Calculated properties

formula, case, theory, remark, log10 of the uptake rate on Mo(110) over that on Si3N4 (150 °C), log10 of the uptake rate on Mo(110) over that on Si3N4 (250 °C), log10 of the uptake rate on Mo(110) over that on Si3N4 (350 °C)
clean Mo(110) vs. a-Si₃N₄ bearing 4.3 NH₂/nm² and 4.3 NH/nm², "initial uptake of bis(tert-butylimido)bis(dimethylamido)molybdenum after the inhibitor butanal (100 Pa; a layer with a one-molecule gap in each cell wherever it stays), partial pressure of the precursor: 10 Pa", transition-state theory on optB88-vdW//r²SCAN+rVV10 (no better than guessing on published processes), "r2SCAN+rVV10 missed its lab check on sticking probabilities; first steps on ideal surfaces, not a film's selectivity; one patch of a glass that a learned potential made; the slab has a lower form; this approach missed its lab check on selectivity; uptake on Mo(110) may be too low", -56.6, -46.2, -39.1